First-principles data

Compound & Symmetry & System & Functional & Remark & Result & observed \\
\hline
Ba$_{3}$SrAu$_{4}$ & Im$\bar{3}$m & Vac$_{\mathrm{Sr}}^{0}$, supercell of 32 atoms & HSEsol & - & average DOS within approximately ±0.4 eV of the Fermi level 0.635 states/eV per atom & - \\
HfTiIr4Zn2 & P4/mmm & - & r²SCAN & - & length of lattice vector a 4.359 angstrom; c 6.201 angstrom & - \\
Hf$_{5}$MnFe$_{4}$ & P4/mmm & (110) surface, 6.6 Å slab & r²SCAN & - & average DOS within approximately ±0.2 eV of the Fermi level 0.840 states/eV per atom; spin polarisation near the Fermi level -40.82 %; maximum site-projected spin moment 3.527 μ_B & - \\
Pd$_{2}$Ge & I4/mmm & (100) surface, 13.9 Å slab & r2SCAN+rVV10 & - & average DOS within approximately ±0.2 eV of the Fermi level 0.401 states/eV per atom & - \\
Y3Ir2Pd & C2/m & Cd substituting for Pd, 1 in 4 & SevenNet-l3i5 (machine-learned potential) & - & ΔE$_{sub}$ 1.24 eV & - \\
CoPdSi$_{4}$ & R$\bar{3}$m & - & r²SCAN & - & length of lattice vector a 3.858 angstrom; c 19.61 angstrom & - \\
Co$_{3}$Si$_{2}$Ge & P$\bar{3}$m1 & - & GGA-PBEsol & - & average DOS within approximately ±0.4 eV of the Fermi level 0.708 states/eV per atom; spin polarisation near the Fermi level -34.85 %; maximum zone-centre vibrational frequency of the computational cell 315.2 cm⁻¹; maximum site-projected spin moment 0.554 μ_B & - \\
pyrite platinum pernitride & - & Ge$_{\mathrm{N}}$, 1 in every 16 substituted & GGA-PBEsol & doubtful & total spin magnetic moment of the cell 0.272 μ_B; maximum site-projected spin moment 0.060 μ_B & - \\
MgIr$_{2}$In & Fm$\bar{3}$m & (110) surface, 6.7 Å slab & r²SCAN & - & average DOS within approximately ±0.2 eV of the Fermi level 0.520 states/eV per atom & - \\
Ba3Ir4In4 & I-42m & - & MS0 & - & average DOS within approximately ±0.4 eV of the Fermi level 0.692 states/eV per atom & - \\
NbRu$_{2}$Fe & P4/mmm & (110) surface, 11.0 Å slab & DFT-LDA & doubtful: it includes the strain energy of another functional's geometry & E$_{surf}$ 2.59 J m-2 & - \\
LaAuO & R$\bar{3}$m & (11$\bar{2}$0) surface, 8.1 Å slab & HSE & - & electron affinity (EA) 2.57 eV & - \\
TaRuO$_{4}$ & I4$_{1}$md & (110) surface, 7.2 Å slab & r²SCAN & - & net spin moment 0.17 μ_B/atom & - \\
τ-manganese aluminum & - & - & GGA-PBEsol & - & average DOS within approximately ±0.4 eV of the Fermi level 0.595 states/eV per atom; spin polarisation near the Fermi level -40.15 %; maximum site-projected spin moment 2.286 μ_B & MnAl (τ, P4/mmm): ordered moment 1.94 μB (for Mn) \\
V4Mo5 & I4/mmm & (100) surface, 9.1 Å film & vdW-DF-cx & doubtful: it includes the strain energy of another functional's geometry & E$_{surf}$ 3.86 J m-2 & - \\
Mg$_{8}$LaSb$_{6}$ & R$\bar{3}$ & Bi$_{\mathrm{Sb}}$, 1 in every 12 substituted & HSE & - & average DOS within approximately ±0.4 eV of the Fermi level 0.197 states/eV per atom & - \\